First-principles data

formula & space group & functional & result \\
\hline
BaCr2VO6 & C2/m, monoclinic & r2SCAN+U & shear modulus 53 GPa; Young's modulus 137 GPa \\
Tc2GaAlSi2 & C2, monoclinic & HSEsol & formation energy -0.67 eV/atom \\